Calculated properties

Ni2SrF6 (space group P-31m, No. 162) by HSE06 (remark: doubtful) → hole mass (harmonic mean over directions) 7.641 m_e
BeBaAsH (space group P3m1, No. 156) by HLE16 → hole mass (harmonic mean over directions) 1.091 m_e
Sr4BiTe2Br (space group I4/mmm) by r2SCAN → hole mass (harmonic mean over directions) 0.457 m_e
CuAgGa2S2Se2 (space group P1) by r2SCAN → hole mass (harmonic mean over directions) 0.370 m_e
ZrGeO4 (zirconium germanate) (space group Cmmm, No. 65) by LDA (VWN) → hole mass (harmonic mean over directions) 1.672 m_e
ZnCN2 (zinc cyanamide) (space group I-4m2, No. 119) by PBEsol → hole mass (harmonic mean over directions) 0.828 m_e, shear modulus (Hill average) 19.50 GPa, Young's modulus (Hill average) 54.52 GPa, elastic constant C11 125.7 GPa, elastic constant C12 21.04 GPa
Mg2Be2Se3S (space group Cm, No. 8) by PBEsol (remark: doubtful) → hole mass (harmonic mean over directions) 0.499 m_e
Sc2InYN4 (space group Cmmm) by PBEsol (remark: doubtful) → hole mass (harmonic mean over directions) 0.422 m_e
B3GaN4 (space group P3m1, No. 156) by r2SCAN+D4 → hole mass (harmonic mean over directions) 0.899 m_e
Al4BP5 (space group I-4m2, No. 119) by PBEsol → hole mass (harmonic mean over directions) 0.351 m_e, shear modulus (Hill average) 51.81 GPa, Young's modulus (Hill average) 131.7 GPa, elastic constant C11 169.5 GPa, elastic constant C12 39.05 GPa
NaRhSSe (space group R3m) by PBEsol → hole mass (harmonic mean over directions) 1.511 m_e, shear modulus (Hill average) 23.30 GPa, Young's modulus (Hill average) 62.25 GPa, elastic constant C11 128.9 GPa, elastic constant C12 48.67 GPa
Te2As2S (space group R-3m) by rVV10 (remark: doubtful) → hole mass (harmonic mean over directions) 0.275 m_e
InBN2 (space group P-4m2, No. 115) by PBEsol → hole mass (harmonic mean over directions) 0.301 m_e, shear modulus (Hill average) 114.0 GPa, Young's modulus (Hill average) 291.4 GPa, elastic constant C11 398.4 GPa, elastic constant C12 72.90 GPa
KCs2OI (space group P4/mmm, No. 123) by PBEsol (remark: doubtful) → hole mass (harmonic mean over directions) 0.836 m_e
HfSr2Te4 (space group Pbam, No. 55) by AM05 → hole mass (harmonic mean over directions) 0.360 m_e
Ba3O2Se (space group P-3m1, No. 164) by PBEsol → hole mass (harmonic mean over directions) 0.742 m_e, shear modulus (Hill average) 28.12 GPa, Young's modulus (Hill average) 72.96 GPa, elastic constant C11 91.43 GPa, elastic constant C12 46.52 GPa